We ran ωB97M-V//ωB97X-D3(BJ) on electron ionization of gaseous Sn(SiH₃)₂ with neutral loss of Sn(SiH₃) to leave SiH₃⁺ and 2 free electrons (remark: not checked against measurements) and found that its reaction threshold energy from thermochemistry at 0 K is 10.20 eV.
When bis(cyclopentadienyl)dimethylhafnium adsorbed on AlN(0001) with 3/4 ML NH₂ and 1/4 ML NH₃ on the top-layer Al atoms (surface cell area 1.00 nm²) is calculated with optB88-vdW//r2SCAN+rVV10 (remark: not checked against measurements; the polar slab has an unscreened field), the molecular adsorption energy (negative if bound) is -0.82 eV.